Simulation summary

HSE06 predicts that monoclinic lanthanum yttrium tantalum oxide LaYTa2O8 (P2) (superlattice with a 1 + 1 repeat) has an avg. distance from Y to its 8 NNs of 2.416 angstrom and an avg. distance from La to its 8 NNs of 2.483 angstrom.